Simulation summary

Ba2Ca3Al5Si5 [P-6m2] / r2SCAN / partial DOS of Ba 5d states at EF per eV and Ba atom: 0.83 / partial DOS of Ca 3d states at EF per eV and Ca atom: 0.47 / partial DOS of Al 3p states at EF per eV and Al atom: 0.22 / partial DOS of Si 3p states at EF per eV and Si atom: 0.18
Cu2CoSiO5 [C2/m] / r2SCAN+U / ⟨V_Bader⟩(Cu): 11.5 Å^3 / ⟨V_Bader⟩(Co): 9.6 Å^3 / ⟨V_Bader⟩(Si): 2.9 Å^3 / ⟨V_Bader⟩(O): 13.4 Å^3
Bi3O2(AsO4)2 [P-1] / r2SCAN / heat of formation: -1.30 eV atom⁻¹
PdPt6Cu [P4/mmm] / r2SCAN / ⟨V_Bader⟩(Pd): 13.5 Å^3 / ⟨V_Bader⟩(Pt): 15.8 Å^3 / ⟨V_Bader⟩(Cu): 9.8 Å^3
CuGa5S8 [P-42m] / r2SCAN shifted to the HSE06 gap / calculated absorption onset energy minus bandgap: 0.27 eV / optical absorption edge at 10 μm⁻¹ (direct transitions only): 3.52 eV / coefficient of direct absorption for 589 nm light: 0.00 per μm / theoretical maximum power conversion efficiency of a 0.5 μm thick solar cell from direct absorption: 11.3 %
La2Ir4AuSn3 [P-4m2] / r2SCAN / bare conduction-electron plasma energy Ep: 3.20 eV / minimum principal-axis bare plasma energy ħω_p,min: 2.03 eV / lowest-energy plasmon: 13.70 eV / −ε′/ε″ (633 nm): 0.09 / percentage of solar radiation absorbed by an opaque slab: 44 % / light transmittance τv of a 10 nm layer: 27 %
Ba2YMnS5 [Cmc21] / r2SCAN+rVV10 / elastic constant C11: 105 GPa / elastic constant C12: 30.2 GPa / elastic constant C13: 38.4 GPa / elastic constant C22: 55.1 GPa / elastic constant C23: 30.8 GPa / elastic constant C33: 64.5 GPa
CaLa3Ge2 [Pmc21] / r2SCAN / unscreened plasma frequency: 1.16 eV / root-mean-square Fermi velocity: 1.82 ×10⁵ m/s / ρλ: 74.2 ×10⁻¹⁶ Ω m² / ωp,min: 0.92 eV / ωp,max: 1.26 eV / ρλ along the most favorable axis: 61.8 ×10⁻¹⁶ Ω m²
Mg3Ni2Ir3B [P-62m] / r2SCAN / unscreened plasma frequency: 4.07 eV / root-mean-square Fermi velocity: 3.79 ×10⁵ m/s / ρλ: 12.8 ×10⁻¹⁶ Ω m² / ωp,min: 3.19 eV / ωp,max: 5.41 eV / ρλ along the most favorable axis: 7.43 ×10⁻¹⁶ Ω m²
Na3Ca2NbSe6 [C2/m] / r2SCAN+rVV10 / effective mass of electrons: 1.10 m_0
Cs3RbCu2F9 [P-3m1] / HSE06 / calculated bandgap energy: 0.87 eV
SrAs2O6 [P63/mcm] / r2SCAN shifted to the HSE06 gap / refractive index n (λ → ∞): 1.79 / electronic contribution to the dielectric constant: 3.20 / n(589 nm): 1.81 / long-wavelength refractive-index anisotropy: 0.037 / 589 nm birefringence: 0.040 / constringence: 57